We ran DFT-LDA on a sheet of Ge2TeSe (-1% uniaxial strain along the shortest lattice vector) and found that its CBM effective mass is 0.17 m_0.
We ran PBE+SOC on zincblende cadmium(II) sulfide (space group F-43m, No. 216) and found that its CBM effective mass is 0.13 m_0. Measurements on CdS (phase not stated) find an electron mass of 0.21 m_e (averaged effective mass).